Formula  Case  Functional  Remark  Ga 2p3/2 chemical shift referenced to the substrate's own Ga 2p3/2 line [eV]  Initial-state contribution to the substrate-referenced gallium 2p3/2 binding-energy shift [eV]  Final-state component of the Ga 2p3/2 CLS (referenced to the substrate line) [eV]
InGaZnO4 (amorphous, bare surface)  surface Ga atom (bonded to 5 O; 4.1 Å below the adsorbate-free surface's top heavy atom) beside reacted GaMe3 (split into C2H6Ga (on O) and CH3 (on Ga)), adsorbate coverage of 0.86 per nm²  r2SCAN ΔSCF on r2SCAN+rVV10 geometries  its lab check passed, but had no case like this; one small patch, and a learned potential made the glass; other products may be lower  0.21  0.12  0.09